Calculations on In12Mg17 [I-43m, cubic] with r2SCAN yield an absorption of a small sphere in water (400 to 700 nm) of 5.4 μm²/μm³ and an absorption of a small sphere in water (700 to 1350 nm) of 1.7 μm²/μm³. With r2SCAN, we obtain for Ru4Nb3Sc [Pmmm, orthorhombic] an absorption of a small sphere in water (400 to 700 nm) of 7.7 μm²/μm³ and an absorption of a small sphere in water (700 to 1350 nm) of 4.5 μm²/μm³. With r2SCAN, we obtain for Ni2UP2 [I4/mmm, tetragonal] an absorption of a small sphere in water (400 to 700 nm) of 17 μm²/μm³ and an absorption of a small sphere in water (700 to 1350 nm) of 4.6 μm²/μm³. Calculations on Ni2CoFe [I4/mmm, tetragonal] with r2SCAN yield an absorption of a small sphere in water (400 to 700 nm) of 11 μm²/μm³ and an absorption of a small sphere in water (700 to 1350 nm) of 4.4 μm²/μm³. Calculations on NiCu2Sn4 [C2/m] with r2SCAN yield an absorption of a small sphere in water (400 to 700 nm) of 11 μm²/μm³ and an absorption of a small sphere in water (700 to 1350 nm) of 3.1 μm²/μm³. With r2SCAN, we obtain for Ca4Pd3Ag2 [C2/m] an absorption of a small sphere in water (400 to 700 nm) of 32 μm²/μm³ and an absorption of a small sphere in water (700 to 1350 nm) of 6.5 μm²/μm³. With r2SCAN, we obtain for Au12Ag5Ba2 [R-3m, rhombohedral] an absorption of a small sphere in water (400 to 700 nm) of 33 μm²/μm³ and an absorption of a small sphere in water (700 to 1350 nm) of 4.1 μm²/μm³. Calculations on VKS3 [P21/m, monoclinic] with r2SCAN+rVV10 yield an absorption of a small sphere in water (400 to 700 nm) of 14 μm²/μm³ and an absorption of a small sphere in water (700 to 1350 nm) of 4.0 μm²/μm³. Calculations on RuFe [P4/mmm, tetragonal] with r2SCAN yield an absorption of a small sphere in water (400 to 700 nm) of 8.9 μm²/μm³ and an absorption of a small sphere in water (700 to 1350 nm) of 3.1 μm²/μm³. With r2SCAN, we obtain for V2RhPd [P4/mmm] an absorption of a small sphere in water (400 to 700 nm) of 9.7 μm²/μm³ and an absorption of a small sphere in water (700 to 1350 nm) of 3.2 μm²/μm³. With r2SCAN, we obtain for Ba2GeSi3 [Fmmm] an absorption of a small sphere in water (400 to 700 nm) of 21 μm²/μm³ and an absorption of a small sphere in water (700 to 1350 nm) of 8.7 μm²/μm³. With r2SCAN, we obtain for SrRh2B2N [I4/mmm] an absorption of a small sphere in water (400 to 700 nm) of 18 μm²/μm³ and an absorption of a small sphere in water (700 to 1350 nm) of 6.9 μm²/μm³. With r2SCAN, we obtain for AlCa2 [Pnma, orthorhombic] an absorption of a small sphere in water (400 to 700 nm) of 32 μm²/μm³ and an absorption of a small sphere in water (700 to 1350 nm) of 6.1 μm²/μm³. With r2SCAN, we obtain for Sc2Ni3Si [P63/mmc] an absorption of a small sphere in water (400 to 700 nm) of 16 μm²/μm³ and an absorption of a small sphere in water (700 to 1350 nm) of 4.5 μm²/μm³. Calculations on AlAuZr [P-6m2, hexagonal] with r2SCAN yield an absorption of a small sphere in water (400 to 700 nm) of 14 μm²/μm³ and an absorption of a small sphere in water (700 to 1350 nm) of 5.0 μm²/μm³. With r2SCAN, we obtain for AlFeV6 [Pm-3, cubic] an absorption of a small sphere in water (400 to 700 nm) of 11 μm²/μm³ and an absorption of a small sphere in water (700 to 1350 nm) of 2.8 μm²/μm³. Calculations on Rh3V [P63/mmc, hexagonal] with r2SCAN yield an absorption of a small sphere in water (400 to 700 nm) of 5.2 μm²/μm³ and an absorption of a small sphere in water (700 to 1350 nm) of 2.0 μm²/μm³. With r2SCAN, we obtain for BiAg5Se6 [C2/m, monoclinic] an absorption of a small sphere in water (400 to 700 nm) of 22 μm²/μm³ and an absorption of a small sphere in water (700 to 1350 nm) of 6.7 μm²/μm³. Calculations on Al5Pd3Ca [Cmcm, orthorhombic] with r2SCAN yield an absorption of a small sphere in water (400 to 700 nm) of 26 μm²/μm³ and an absorption of a small sphere in water (700 to 1350 nm) of 3.7 μm²/μm³. Calculations on InAuPdBa [R3m, rhombohedral] with r2SCAN yield an absorption of a small sphere in water (400 to 700 nm) of 33 μm²/μm³ and an absorption of a small sphere in water (700 to 1350 nm) of 5.6 μm²/μm³. Calculations on Mn2CrV [Fm-3m, cubic] with r2SCAN yield an absorption of a small sphere in water (400 to 700 nm) of 12 μm²/μm³ and an absorption of a small sphere in water (700 to 1350 nm) of 6.4 μm²/μm³. With r2SCAN, we obtain for HgAgSr2 [Amm2, orthorhombic] an absorption of a small sphere in water (400 to 700 nm) of 43 μm²/μm³ and an absorption of a small sphere in water (700 to 1350 nm) of 5.5 μm²/μm³. With r2SCAN, we obtain for AuBe5-type Cu5Lu an absorption of a small sphere in water (400 to 700 nm) of 20 μm²/μm³ and an absorption of a small sphere in water (700 to 1350 nm) of 6.5 μm²/μm³. Calculations on In5Au2Zr4 [P2/m, monoclinic] with r2SCAN yield an absorption of a small sphere in water (400 to 700 nm) of 13 μm²/μm³ and an absorption of a small sphere in water (700 to 1350 nm) of 4.9 μm²/μm³.